Computed values

DFT (LDA) predicts that the (110) surface of 3C-SiC (F-43m) (15.5 Å film, hydrogen-capped) has an electron affinity (EA) of 3.32 eV.
DFT-PBEsol predicts that the (001) orthorhombic AgTaS3 surface (Pnma) (6.1 Å film) has an electron affinity (EA) of 5.21 eV.
HSE06@PBE predicts that the (001) surface of ZnAs (Pbca) (11.5 Å film) has an electron affinity (EA) of 3.99 eV.
DFT (LDA) predicts that a two-dimensional structure of alpha-Bi2Se3 (2 layers) has an electron affinity (EA) of 5.25 eV.
DFT-HSE06 gives a two-dimensional structure of SnGeSe4 an electron affinity (EA) of 5.44 eV.
DFT-PBE predicts that the (100) orthorhombic ZrTiO4 surface (Pmma) (3.9 Å film) has an electron affinity (EA) of 4.12 eV.
DFT-PBE predicts that a sheet of hexagonal GaTe (P63/mmc) (3 layers) has an electron affinity (EA) of 3.91 eV.
DFT-PBEsol predicts that the (010) monoclinic PbSn2O3 surface (P21/m) (5.9 Å film) has an electron affinity (EA) of 3.59 eV.
In experiments on CsI (Pm-3m), the electron affinity is 0.1 eV. DFT (LDA) gives the (110) rock-salt CsI surface (5.4 Å film) an electron affinity (EA) of 1.82 eV.
As measured, TiO2 (phase not stated) has an electron affinity of 4.1 eV (from conduction band minimum versus vacuum). DFT-PBE predicts that the (001) baddeleyite-type TiO2 surface (12.3 Å film) has an electron affinity (EA) of 4.93 eV.
HSE06@PBE predicts that the (11-20) surface of CdHgBeTe3 (P3m1) (8.9 Å film) has an electron affinity (EA) of 3.74 eV.
DFT-r2SCAN gives the (001) monoclinic Mg5Zn2O7 surface (C2/m) (13.2 Å film) an electron affinity (EA) of 2.11 eV.